DFT results

## α-cristobalite SiO2(101) surface with 4.9 single silanol groups per nm², band of the Hf-Cl stretch of Cl bonded to Hf (one mode per cell) at the reacting site after the step O-HfCl3* + H → O-HfCl2* + HCl (earlier: HfCl4 binds at O-H and loses Cl as HCl), 1.6 nm² cell
DFT-PBEsol results
remark: such values missed their lab check in r2SCAN+rVV10; the product may have lower forms; less sure, as it couples to atoms that were held
harmonic vibrational wavenumber ν̃: 325 1/cm